First-principles data

[r2SCAN meta-GGA] Ti3Mo2Os3 (R3m): ΔEf = -0.53 eV/atom
[DFT (PBE)] ZrRh3B2 (P6/mmm): ΔEf = -0.63 eV/atom
[r2SCAN meta-GGA] calcite-type MnCO3: ΔEf = -1.74 eV/atom; vs measured: formation enthalpy -895 kJ/mol (MgCO3 type, 298 K)
[r2SCAN meta-GGA] Li3CuZn2In2 (I-4m2): ΔEf = -0.17 eV/atom
[r2SCAN meta-GGA] NiAs-type IrSn: ΔEf = -0.25 eV/atom
[DFT (PBE)] GdNiSi (P-6m2): ΔEf = -0.76 eV/atom
[r²SCAN+rVV10] La2GeI2 (P63/mmc): ΔEf = -1.36 eV/atom
[DFT (PBE)] TaPtB (Cmcm): ΔEf = -0.74 eV/atom
[r²SCAN+rVV10] Ta3C3SeCl (R-3m): ΔEf = -0.47 eV/atom
[r2SCAN meta-GGA] perovskite MnVO3: ΔEf = -2.35 eV/atom
[DFT (PBE)] NaCuO (I4/mmm): ΔEf = -0.99 eV/atom
[DFT (PBE)] MgCoH3 (Pm-3m): ΔEf = -0.18 eV/atom
[r2SCAN meta-GGA] Ba(OH)2·H2O (Cm): ΔEf = -1.55 eV/atom; vs measured: Ba(OH)2(H2O) (phase not stated): formation enthalpy -299 kcal/mol (298 K)
[r²SCAN+rVV10] VMnNi2Sb2 (I-42d): ΔEf = -0.32 eV/atom
[r2SCAN meta-GGA] NaBe2(BO3)F2 (P321): ΔEf = -2.94 eV/atom
[r²SCAN+U] Ca2CuMnO5 (Pmmm): ΔEf = -2.27 eV/atom
[r²SCAN+U] NiCrF5 (Immm): ΔEf = -2.63 eV/atom
[r²SCANh] NaY3SiS7 (P63): ΔEf = -1.89 eV/atom
[r2SCAN meta-GGA] Co5O9 (Immm): ΔEf = -1.06 eV/atom
[r2SCAN meta-GGA] PaUTe8 (P4/mcc): ΔEf = -0.64 eV/atom
[DFT (PBEsol)] Pd3Pb2S2 (R-3m): ΔEf = -0.44 eV/atom
[r2SCAN meta-GGA] Na5Ag2F8 (Cmmm): ΔEf = -2.38 eV/atom
[r2SCAN meta-GGA] CaMgFeF6 (P312): ΔEf = -3.44 eV/atom
[r2SCAN meta-GGA] CaIrIn4 (Pmma): ΔEf = -0.47 eV/atom
[r²SCAN+U] AgMn3O6 (P2/m): ΔEf = -1.60 eV/atom
[r2SCAN meta-GGA] NaCaAu (F-43m): ΔEf = -0.44 eV/atom
[DFT (PBE)] RbGaSiO4 (P63): ΔEf = -2.31 eV/atom
[r2SCAN meta-GGA] kesterite Ag2ZnGeS4 (I-4): ΔEf = -0.49 eV/atom; vs measured: Ag2ZnGeS4 (phase not stated): formation enthalpy -449.2 kJ/mol (298 K)
[r2SCAN meta-GGA] Li4GeO3(O2) (Pmn21): ΔEf = -1.80 eV/atom
[HSE06 hybrid DFT] thorianite (ThO2): ΔEf = -4.03 eV/atom; vs measured: formation enthalpy -292 kcal/mol, or -4.22 eV/atom (298 K)
[HSE06 hybrid DFT] La2SeS2 (Pnma): ΔEf = -2.37 eV/atom
[r2SCAN meta-GGA] RbLiCaTe2 (I-4m2): ΔEf = -1.42 eV/atom